According to transition-state theory on r²SCAN+rVV10, the reaction Ru(tmm)(CO)3 → Ru(tmm)(CO)2* + CO (Ru(tmm)(CO)3 = tricarbonyl(trimethylenemethane)ruthenium) at a full inhibitor layer of butylphosphonic acid (bound by BuPO3H2 + OH* → PC4H10O3* + H2O; 3.8 per nm²) on model ruthenium native oxide, disordered RuO₂ on Ru(0001), OH density 3.8 per nm² (1.57 nm² supercell, gas pressure 10 Pa) (remark: not checked against measurements; from a constrained structure, not a true saddle; one patch of a glass that a learned potential made; the final products' energy is unknown; with estimated vibrations) has a log₁₀ of the net reaction rate per surface site (s⁻¹) at 150 °C, side reactions ignored of -40.3, a log₁₀ of the net reaction rate per surface site (s⁻¹) at 250 °C, side reactions ignored of -32.8 and a log₁₀ of the net reaction rate per surface site (s⁻¹) at 350 °C, side reactions ignored of -27.6. According to transition-state theory on optB88-vdW//r²SCAN+rVV10, the reaction EtI → I* + C2H5* (EtI = iodoethane) on pristine TiN(100) (1.16 nm² supercell, gas pressure 10 Pa) (remark: r2SCAN+rVV10 missed its lab check on sticking probabilities; no saddle was found; the product can fall back, so it assumes a further step that takes 1 s) has a log₁₀ of the net reaction rate per surface site (s⁻¹) at 150 °C, side reactions ignored of 4.3, a log₁₀ of the net reaction rate per surface site (s⁻¹) at 250 °C, side reactions ignored of 4.3, a log₁₀ of the net reaction rate per surface site (s⁻¹) at 350 °C, side reactions ignored of 3.0 and a log₁₀ of the net reaction rate per surface site (s⁻¹) at 450 °C, side reactions ignored of 0.9. At the transition-state theory on optB88-vdW//r²SCAN+rVV10 level, the reaction N-H* + Y(MeCp)3 → N-Y(MeCp)2* + MeCpH (Y(MeCp)3 = tris(methylcyclopentadienyl)yttrium) on non-crystalline Si₃N₄ with 4.3 surface NH₂ and 4.3 surface NH per square nanometer (1.16 nm² supercell, gas pressure 10 Pa) (remark: r2SCAN+rVV10 missed its lab check on sticking probabilities; its edge-sharing tetrahedra may be unusually reactive; one patch of a glass that a learned potential made; the reference surface relaxed to a lower form; the slab has a lower form) shows a log₁₀ of the net reaction rate per surface site (s⁻¹) at 150 °C, side reactions ignored of 0.7, a log₁₀ of the net reaction rate per surface site (s⁻¹) at 250 °C, side reactions ignored of 2.9, a log₁₀ of the net reaction rate per surface site (s⁻¹) at 350 °C, side reactions ignored of 2.4 and a log₁₀ of the net reaction rate per surface site (s⁻¹) at 450 °C, side reactions ignored of 1.8. At the transition-state theory on r²SCAN+rVV10 level, the reaction Ru(tmm)(CO)3 → Ru(tmm)(CO)2* + CO (Ru(tmm)(CO)3 = tricarbonyl(trimethylenemethane)ruthenium) at a full inhibitor layer of 1,3-diisopropylimidazol-2-ylidene (bound by IiPr + H* → C9H17N2*; 0.7 per nm²) on methylated amorphous SiO₂ with 2.8 × 10¹⁴ Si-CH₃/cm² and 1.4 × 10¹⁴ OH/cm² (SiOCH model) (1.45 nm² supercell, gas pressure 10 Pa) (remark: not checked against measurements; from a constrained structure, not a true saddle; one patch of a glass that a learned potential made; the slab may have a lower form; with estimated vibrations) shows a log₁₀ of the net reaction rate per surface site (s⁻¹) at 150 °C, side reactions ignored of -25.1, a log₁₀ of the net reaction rate per surface site (s⁻¹) at 250 °C, side reactions ignored of -20.4 and a log₁₀ of the net reaction rate per surface site (s⁻¹) at 350 °C, side reactions ignored of -17.2. At the transition-state theory on rev-vdW-DF2//r²SCAN+rVV10 level, the reaction C2H5S* + H2 → EtSH + H* at a full inhibitor layer of ethanethiol (bound by EtSH → C2H5S* + ½ H2; 6.1 per nm²) on clean tungsten (110) surface (1.48 nm² supercell, gas pressure 10 Pa) (remark: r2SCAN+rVV10 missed its lab check on layers' densities and losses; a higher saddle may lie on the way; an unconfirmed saddle; the loss may only thin the layer; the saddle covers only an earlier part of the step) shows a log₁₀ of the net reaction rate per surface site (s⁻¹) at 150 °C, side reactions ignored of -10.9, a log₁₀ of the net reaction rate per surface site (s⁻¹) at 250 °C, side reactions ignored of -7.5, a log₁₀ of the net reaction rate per surface site (s⁻¹) at 350 °C, side reactions ignored of -5.2 and a log₁₀ of the net reaction rate per surface site (s⁻¹) at 450 °C, side reactions ignored of -3.6. According to transition-state theory on optB88-vdW//r²SCAN+rVV10, the reaction O-H* + Hf(NMe2)4 → O-Hf(NMe2)3* + HNMe2 (Hf(NMe2)4 = tetrakis(dimethylamido)hafnium) at a full inhibitor layer of butanoic acid (bound by nPrCOOH + OH* → C4H7O2* + H2O; 5.0 per nm²), less one molecule per cell, on amorphous HfO₂ with 6.7 OH per 100 Å² of surface (1.19 nm² supercell, gas pressure 10 Pa) (remark: not checked against measurements; a surface atom is drawn up, over an unknown barrier; an unconfirmed saddle; one patch of a glass that a learned potential made; the top may be a constrained point on the way into the layer; with estimated vibrations) has a log₁₀ of the net reaction rate per surface site (s⁻¹) at 150 °C, side reactions ignored of -8.0, a log₁₀ of the net reaction rate per surface site (s⁻¹) at 250 °C, side reactions ignored of -7.6 and a log₁₀ of the net reaction rate per surface site (s⁻¹) at 350 °C, side reactions ignored of -7.4. At the transition-state theory on r²SCAN+rVV10 level, the reaction RuO4 → RuO4* (between the inhibitors) at a full inhibitor layer of thiophene (bound by thiophene → C4H3S* + ½ H2; 4.7 per nm²) on clean copper (111) surface (1.48 nm² supercell, gas pressure 10 Pa) (remark: not checked against measurements; from a constrained structure, not a true saddle; the adsorbed precursor is ionized, so this holds only at about one per cell; the inhibitors move aside, over an unknown barrier; the top may be a constrained point on the way into the layer; with estimated vibrations) shows a log₁₀ of the net reaction rate per surface site (s⁻¹) at 150 °C, side reactions ignored of 4.3, a log₁₀ of the net reaction rate per surface site (s⁻¹) at 250 °C, side reactions ignored of 4.2 and a log₁₀ of the net reaction rate per surface site (s⁻¹) at 350 °C, side reactions ignored of 4.2. According to transition-state theory on r²SCAN+rVV10, the reaction [C6H12BO2]* + MoCl5 → Cl* + [C6H12BO2]MoCl4* at a full inhibitor layer of pinacolborane (bound by HBpin → BC6H12O2* + ½ H2; 2.6 per nm²) on clean molybdenum (110) surface (1.54 nm² supercell, gas pressure 10 Pa) (remark: not checked against measurements; each molecule is taken to wait as the bound ion; from a constrained structure, not a true saddle; the adsorbed precursor is ionized, so this holds only at about one per cell; the top is only an upper limit; the top may be a constrained point on the way into the layer; with estimated vibrations) has a log₁₀ of the net reaction rate per surface site (s⁻¹) at 250 °C, side reactions ignored of 3.3, a log₁₀ of the net reaction rate per surface site (s⁻¹) at 400 °C, side reactions ignored of 4.0 and a log₁₀ of the net reaction rate per surface site (s⁻¹) at 550 °C, side reactions ignored of 3.6. According to transition-state theory on rev-vdW-DF2//r²SCAN+rVV10, the reaction C4H10O3P* + H2 → BuPO3H2 + H* at a full inhibitor layer of butylphosphonic acid (bound by BuPO3H2 + H* → PC4H10O3* + H2; 5.1 per nm²) on H-capped silicon (100)-(2×1) surface, one H on each atom of the dimers (1.18 nm² supercell, gas pressure 10 Pa) (remark: r2SCAN+rVV10 missed its lab check on layers' densities and losses; an upper limit; from a constrained structure, not a true saddle; with estimated vibrations) has a log₁₀ of the net reaction rate per surface site (s⁻¹) at 150 °C, side reactions ignored of -27.1, a log₁₀ of the net reaction rate per surface site (s⁻¹) at 250 °C, side reactions ignored of -21.2, a log₁₀ of the net reaction rate per surface site (s⁻¹) at 350 °C, side reactions ignored of -17.1 and a log₁₀ of the net reaction rate per surface site (s⁻¹) at 450 °C, side reactions ignored of -14.2. At the transition-state theory on r²SCAN+rVV10 level, the reaction [C4H9S]* + Ru(tmm)(CO)3 → [C4H9S]Ru(tmm)(CO)2* + CO (Ru(tmm)(CO)3 = tricarbonyl(trimethylenemethane)ruthenium) at a full inhibitor layer of butanethiol (bound by BuSH + OH* → C4H9S* + H2O; 5.7 per nm²), less one molecule per cell, on model of the native oxide film on cobalt, wurtzite CoO(0001) with bridging OH at a surface density of 5.7 nm⁻² (1.40 nm² supercell, gas pressure 10 Pa) (remark: not checked against measurements; from a constrained structure, not a true saddle; the final products' energy is unknown; with estimated vibrations) shows a log₁₀ of the net reaction rate per surface site (s⁻¹) at 150 °C, side reactions ignored of -45.5, a log₁₀ of the net reaction rate per surface site (s⁻¹) at 250 °C, side reactions ignored of -36.9 and a log₁₀ of the net reaction rate per surface site (s⁻¹) at 350 °C, side reactions ignored of -31.1. According to transition-state theory on r²SCAN+rVV10, the reaction Ru(C6H6)(chd·H)* + H2 → RuH(C6H6)* + chd·H2 on Ru(C₆H₆)(chd)-exposed amorphous TiO₂ (4.1 OH·nm⁻²) carrying O-Ru(C₆H₆)(chd·H)* from reaction with O-H* (1.46 nm² supercell, gas pressure 10 Pa) (remark: not checked against measurements; a lower path may exist; one patch of a glass that a learned potential made) has a log₁₀ of the net reaction rate per surface site (s⁻¹) at 150 °C, side reactions ignored of -7.4, a log₁₀ of the net reaction rate per surface site (s⁻¹) at 250 °C, side reactions ignored of -5.0, a log₁₀ of the net reaction rate per surface site (s⁻¹) at 350 °C, side reactions ignored of -3.4 and a log₁₀ of the net reaction rate per surface site (s⁻¹) at 450 °C, side reactions ignored of -2.2. At the transition-state theory on r²SCAN+rVV10 level, the reaction O-H* + HfCl4 → O-HfCl3* + HCl at a full inhibitor layer of bis(dimethylamino)dimethylsilane (bound by SiMe2(NMe2)2 + H* → SiC4H12N* + C2H7N; 1.4 per nm²), less one molecule per cell, on Cu₂O(100) with 5.6 bridging OH/nm² (model of native copper oxide) (1.43 nm² supercell, gas pressure 10 Pa) (remark: not checked against measurements; from a constrained structure, not a true saddle; the true top may be higher; with estimated vibrations) shows a log₁₀ of the net reaction rate per surface site (s⁻¹) at 150 °C, side reactions ignored of 4.1, a log₁₀ of the net reaction rate per surface site (s⁻¹) at 250 °C, side reactions ignored of 4.1 and a log₁₀ of the net reaction rate per surface site (s⁻¹) at 350 °C, side reactions ignored of 4.1.